Formula, System, Functional, Remark, Result
NH(a) → H(a) + N(a) on the Rh(111) surface predosed with fluorine to a coverage of 13.9 atoms/nm², periodic surface cell of 1.01 square nanometres, rev-vdW-DF2, this method missed its lab check on clean surfaces' barriers, "activation barrier from the adsorbed reactant 1.99 eV; energy of the transition state less that on the clean surface, both relative to the gas 2.32 eV"
reaction Ru(acac)3* → Ru(CH3C(O)CHC(CH2)O)(acac)2* + H* on Ru(0001) precovered with 7.5 H per nm², "1.59 nm² cell, acac: acetylacetonate", RPBE//rev-vdW-DF2, "the reactant is unbound in this method, so this means little", activation barrier from the adsorbed reactant 0.26 eV
reaction Mo((CH3)3CN)2(C2H4)Cl* → Mo((CH3)3CN)2Cl* + C2H4* on Mo(110), -, RPBE//rev-vdW-DF2, -, activation barrier from the adsorbed reactant 0.10 eV
reaction AlH3(N(CH3)3)* → AlH2(N(CH3)3)* + H* on Al/Ni-terminated NiAl(110) precovered with 1.8 (Cp) per nm², periodic surface cell of 1.64 square nanometres, RPBE//rev-vdW-DF2, -, activation barrier from the adsorbed reactant 0.16 eV; energy of the transition state relative to the gas-phase reactant -0.63 eV
dissociation of adsorbed CH3CCH2 into adsorbed CH3CCH and an adsorbed H atom on Al-terminated γ-TiAl(110), -, RPBE//rev-vdW-DF2, -, activation barrier from the adsorbed reactant 0.34 eV
the reaction SiCl3OC(CH3)(CHC(CH3)(O))* → SiCl2OC(CH3)(CHC(CH3)(O))* + Cl* on Si-terminated MnP-type RhSi(011) (axes b < a < c), -, rev-vdW-DF2, "this method missed its lab check; a lower, chelated state may have been missed", activation barrier from the adsorbed reactant 0.83 eV
PF* dissociation to F* and P* on the Ir(111) surface, -, optB88-vdW//rev-vdW-DF2, the same calculation in rev-vdW-DF2 missed its lab check, activation barrier from the adsorbed reactant 0.91 eV
the reaction H2* → 2 H* on Ni/Si-terminated NiSi(111), -, optB88-vdW//rev-vdW-DF2, the same calculation in rev-vdW-DF2 missed its lab check, activation barrier from the adsorbed reactant 0.25 eV; energy of the transition state relative to the gas-phase reactant 0.17 eV
dissociation of SiH2OCH(CH2N(CH3)2)(CH3)* into dmap* and SiH2* on the Ni-terminated δ-Ni2Si(100) surface (axes b < a < c), dmap: 1-dimethylamino-2-propoxide, optB88-vdW//rev-vdW-DF2, the same calculation in rev-vdW-DF2 missed its lab check; a much lower path may exist, activation barrier from the adsorbed reactant 1.20 eV
dissociation of adsorbed C2H2 into CHC* and H* on Si-terminated CoSi2(111), -, r²SCAN+rVV10//rev-vdW-DF2, the same calculation in rev-vdW-DF2 missed its lab check, activation barrier from the adsorbed reactant 1.86 eV; energy of the transition state relative to the gas-phase reactant -0.97 eV
surface reaction SiClCH3(a) → SiCH3(a) + Cl(a) on the Si termination of hexagonal MoSi2(10-11), -, RPBE//rev-vdW-DF2, the saddle has no imaginary mode on a rigid slab; the surface itself rearranges, activation barrier from the adsorbed reactant 0.42 eV
CH3CHCH_ads → CH2CHCH_ads + H_ads on silicon-terminated TiSi2(111) with the C54 structure, -, RPBE//rev-vdW-DF2, -, activation barrier from the adsorbed reactant 1.42 eV
the reaction cyclo[CCCH2CHCHCHCHCH]* → CH2CHCHCHCHCHCC* on Cu(111), -, RPBE//rev-vdW-DF2, -, activation barrier from the adsorbed reactant 0.45 eV
the reaction SiCl2N(C(CH3)(NCH3))(CH3)* → SiClN(C(CH3)(NCH3))(CH3)* + Cl* on Sc/Si-terminated ScSi(010) (axes c < a < b), -, optB88-vdW//rev-vdW-DF2, the same calculation in rev-vdW-DF2 missed its lab check, activation barrier from the adsorbed reactant 0.15 eV
reaction Hf(N(CH3)2)2(NH2)* → Hf(HN(CH3)2)(N(CH3)2)(NH)* on Hf/N-terminated HfN(100), -, optB88-vdW//rev-vdW-DF2, the same calculation in rev-vdW-DF2 missed its lab check; the program warned about an electronic state, activation barrier from the adsorbed reactant 1.17 eV
dissociation of adsorbed Si2Cl6 into SiCl2SiCl3* and Cl* on Si-terminated Mo3Si(110), -, rev-vdW-DF2, this method missed its lab check; DFT didn't follow the whole path, activation barrier from the adsorbed reactant 0.02 eV; energy of the transition state relative to the gas-phase reactant -0.63 eV
the reaction BBB* → B2* + B* on Si-terminated NbSi2(10-12), -, optB88-vdW//rev-vdW-DF2, the same calculation in rev-vdW-DF2 missed its lab check; the surface itself rearranges; the saddle has no imaginary mode on a rigid slab, activation barrier from the adsorbed reactant 0.33 eV
dissociation of adsorbed CH3CH2CH2 into CH3CHCH2* and H* on Al-terminated RuAl(100), -, optB88-vdW//rev-vdW-DF2, the same calculation in rev-vdW-DF2 missed its lab check, activation barrier from the adsorbed reactant 1.03 eV
the reaction Co(CO)* → Co* + CO* on Co/Si-terminated CoSi(100) precovered with 13.7 Si per nm², 1.17 nm² cell, RPBE//rev-vdW-DF2, "the barrier may be too high, as the path starts above the reactants' lowest state; the saddle has no imaginary mode on a rigid slab", activation barrier from the adsorbed reactant 1.75 eV
dissociation of adsorbed (CH3)3CNH2 into (CH3)3CNH* and H* on Si-terminated Mo5Si3(110), -, optB88-vdW//rev-vdW-DF2, the same calculation in rev-vdW-DF2 missed its lab check, activation barrier from the adsorbed reactant 0.79 eV; energy of the transition state relative to the gas-phase reactant -0.32 eV